Simulation summary

Within r2SCAN meta-GGA, half-Heusler ZrFeTe is found to have an electronic permittivity by r2SCAN of 18.49. Within r2SCAN meta-GGA, Ti4SiC3 MAX phase (spin-orbit: if heavy) is found to have a phonon-limited resistivity at 300 K along the best direction in r2SCAN, with any correction for spin-orbit coupling of 24.05 μΩ cm, a ratio of the highest to the lowest resistivity by direction in r2SCAN, with any correction for spin-orbit coupling of 1.29, a phonon-limited resistivity at 77 K by Ziman's formula in r2SCAN, with any correction for spin-orbit coupling of 2.04 μΩ cm, a rise of the phonon-limited resistivity with temperature at 300 K in r2SCAN, with any correction for spin-orbit coupling of 0.456 % per K, a Drude lifetime of the electrons at 300 K in r2SCAN, with any correction for spin-orbit coupling of 12.5 fs and a plasma energy in r2SCAN, with any correction for spin-orbit coupling of 3.88 eV. Zr8Pb3Ca5O24 (R3) was studied in r2SCAN meta-GGA, where its density equals 5.89 g/cm³, its energy above competing phases equals 34 meV/atom and its cohesive energy equals 6.56 eV/atom. AuFe2NaO4 (P-3m1) (temperature: 300, grain: 50) was studied in Boltzmann equation in PET-OMat, on a structure that the potential relaxed and DFT didn't, where its share of the lattice thermal conductivity that is tunnelling between modes at 300 K by the Boltzmann equation in a learned potential equals 3.00 %, its share of the heat-carrying phonons' scattering that is by four-phonon collisions at 300 K by the Boltzmann equation in a learned potential equals 7.2 %, its free path beyond which half of the heat is carried at 300 K by the Boltzmann equation in a learned potential equals 23.9 nm, its lattice thermal conductivity along a at 300 K by the Boltzmann equation in a learned potential equals 12.23 W/(m K), its lattice thermal conductivity along b at 300 K by the Boltzmann equation in a learned potential equals 12.23 W/(m K) and its lattice thermal conductivity along c at 300 K by the Boltzmann equation in a learned potential equals 4.26 W/(m K). Within r²SCAN+rVV10, SrBeC2N4 (Pnma) is found to have a bulk modulus of 66 GPa. Within r2SCAN meta-GGA, Ga4Mg2Li(001) (I4/mmm) is found to have a work function of 4.6 eV. Hf3Y2N6 (C2/m) (temperature: 300) was studied in Boltzmann equation in the hybrid HSE06, where its mean lattice thermal conductivity in HSE06 at 300 K equals 3.98 W/(m K), its lattice thermal conductivity in its worst direction at 300 K by the Boltzmann equation in HSE06 equals 3.46 W/(m K), its ratio of the best direction's lattice thermal conductivity to the worst's at 300 K by the Boltzmann equation in HSE06 equals 1.39, its mean width of the phonons, as a share of their frequency, in HSE06 at 300 K equals 3.0 % and its share of the lattice thermal conductivity that is tunnelling between modes at 300 K by the Boltzmann equation in HSE06 equals 10.53 %. Within r²SCAN+rVV10, Pb4CaSe5 (I4/m) (temperature: 300) is found to have a lattice thermal conductivity in its best direction at 300 K by the Boltzmann equation in r2SCAN of 1.60 W/(m K), a mean lattice thermal conductivity with one isotope of each element at 300 K by the Boltzmann equation in r2SCAN of 1.49 W/(m K), a share of the heat-carrying phonons' scattering that is by four-phonon collisions at 300 K by the Boltzmann equation in r2SCAN of 10.7 %, a free path beyond which half of the heat is carried at 300 K by the Boltzmann equation in r2SCAN of 26.9 nm, a lattice thermal conductivity along a at 300 K by the Boltzmann equation in r2SCAN of 1.43 W/(m K) and a lattice thermal conductivity along b at 300 K by the Boltzmann equation in r2SCAN of 1.43 W/(m K). AgIn3Sb2Te2 (P-4m2) (temperature: 300) was studied in Boltzmann equation in r²SCAN+rVV10, where its mean width of the phonons, as a share of their frequency, in r2SCAN with dispersion forces at 300 K equals 2.7 % and its share of the lattice thermal conductivity that is tunnelling between modes at 300 K by the Boltzmann equation in r2SCAN equals 3.25 %. Within HSE06 hybrid DFT, SnZn2P2Te (I-4m2) is found to have an assured complexity factor of the electrons in HSE06 of 0.9, an assured density-of-states mass of the electrons in HSE06 of 0.12 mₑ, a least vertical distance from the electrons' band to the next, near its edge, in HSE06, up to 5 eV of 0.38 eV and a mean mass of the heavier carrier in HSE06 of 0.35 mₑ. Ti3SnO8 (Immm) was studied in Meep, on r²SCAN with the gap of HSE06, where its efficiency of a flat lens's zone at 633 nm equals 50 %. BaLaScZrO6 (C2/m) was studied in r2SCAN meta-GGA, where its energy of formation equals -3.7 eV per atom. Within r²SCAN+rVV10, CuN3 (I41/amd) is found to have a calculated band gap of 1.1 eV. As measured, CuN3 (I41/a) has a band gap of 4.17 eV. Within r2SCAN meta-GGA, Ba3SiO (R-3) (remark: the magnetic order is undecided) is found to have a largest atomic moment of 0.23 μB, a magnetisation of 0.00 T, a size of the spin polarisation at Fermi level of 99 % and a lead of parallel spins over the best other order of 0.0 meV per magnetic atom. InTi2N MAX phase was studied in r2SCAN meta-GGA, where its net moment equals 0.0 μB per atom. AlFeN2 (P-4m2) was studied in HSE06 hybrid DFT, where its calculated band gap equals 2.7 eV. Within r²SCAN's bands fitted to HSE06's (with spin-orbit coupling), Nb2Au3Cu3Se8 (R3m) (temperature: 600, bands: hse06, carriers: holes, doping: 19) is found to have a band gap of the bands used, in HSE06 with spin-orbit coupling of 1.85 eV. Within r2SCAN meta-GGA, NiMg (P4/mmm) is found to have a resistivity at 300 K of a square wire 8 nm wide in r2SCAN of 10.1 μΩ cm. V2O5 (P42/m) was studied in r²SCAN+U, where its density equals 3.79 g/cm³ and its energy above competing phases equals 72 meV/atom. Measurements on V2O5 (rhombic, Pmmn) find a density of 3.357 g/cm³ (291 K). Li5MgZnAs3 (P3m1) was studied in r2SCAN meta-GGA, where its electronic permittivity by r2SCAN equals 8.57. Within HSE06 hybrid DFT, Ga2GeTe (Pmc21) is found to have a calculated band gap of 0.9 eV. emplectite CuBiS2 was studied in r²SCAN's bands fitted to HSE06's (with spin-orbit coupling), where its band gap of the bands used, in HSE06 with spin-orbit coupling equals 1.22 eV. TlGe2Te3 (Imm2) was studied in r2SCAN meta-GGA, where its density equals 6.79 g/cm³, its energy above competing phases equals 88 meV/atom, its cohesive energy equals 2.85 eV/atom and its states at Fermi level equals 0.18 per eV per atom. Within r2SCAN meta-GGA, InAu3Ag3(0001) (R3) is found to have a surface energy of 0.8 J/m². rhombohedral Ca3SiO5 was studied in Boltzmann equation in r²SCAN, where its share of the lattice thermal conductivity that is tunnelling between modes at 300 K by the Boltzmann equation in r2SCAN equals 20.82 %, its ratio of the best direction's lattice thermal conductivity to the worst's at 300 K by the Boltzmann equation in r2SCAN equals 1.11, its lattice thermal conductivity in its worst direction at 300 K by the Boltzmann equation in r2SCAN equals 2.64 W/(m K), its mean width of the phonons, as a share of their frequency, at 300 K by the Boltzmann equation in r2SCAN equals 2.76 % and its mean lattice thermal conductivity at 300 K by the Boltzmann equation in r2SCAN equals 2.82 W/(m K). Ta7Ca6N14(-231) (P-1) was studied in r2SCAN meta-GGA, where its surface energy equals 1.0 J/m². ordered MgSe0.5S0.5 (P-4m2) was studied in r²SCAN+rVV10, where its shear modulus equals 19 GPa and its Young's modulus equals 51 GPa. Within HSE06 hybrid DFT, La3VO6 (Cmc21) (temperature: 300) is found to have a share of the heat-carrying phonons' scattering that is by four-phonon collisions at 300 K by the Boltzmann equation in HSE06 of 9.5 % and a free path beyond which half of the heat is carried at 300 K by the Boltzmann equation in HSE06 of 25.8 nm. Within HSE06 hybrid DFT, SrO2 (Immm) is found to have a calculated band gap of 4.2 eV. Within r2SCAN meta-GGA, CuRu5V3Ge (Cm) is found to have a net moment of 0.0 μB per atom. monoclinic fergusonite NbLuO4 was studied in r2SCAN meta-GGA, where its bulk modulus equals 162 GPa. Co2Tb2GeC (Immm) was studied in r²SCAN, harmonic, where its root-mean-square displacement of Ge along one axis at 298 K by r2SCAN equals 0.092 Å.